| Crystal | Theory | Remark | Result |
|---|---|---|---|
| Zn(0001)–LiTaO3(10−10) interface | r²SCAN+rVV10 with HSE06 band edges | - | Ec − EF at the interface 0.86 eV |
| La3Sn7/InP(100) interface | r²SCAN with HSE06 band edges | this method failed its lab check | Ec − EF at the interface -0.21 eV; EF − Ev at the interface 1.55 eV |